At the PBEsol ΔSCF on r²SCAN geometries level, a Hf atom (bonded to 6 O at 1.96 to 2.25 Å and 1 N at 2.88 Å; 2.8 Å from the defect's centre; 2.8 Å into the monoclinic HfO2(010) from the electrode's outer plane) at an O vacancy (2.0 Å into the monoclinic HfO2(010) from the electrode's outer plane) in a stack of (010)-oriented monoclinic HfO₂ between two (001)-oriented TiN electrodes (remark: atoms' shifts narrowly missed their lab check; one small model of the interface; the stack has a lower, rebuilt form; the oxide's binding energies are probably too high) shows a Fermi-referenced Hf 4f binding energy of the solid minus the vacuum-referenced value for HfF₄ gas of -8.62 eV.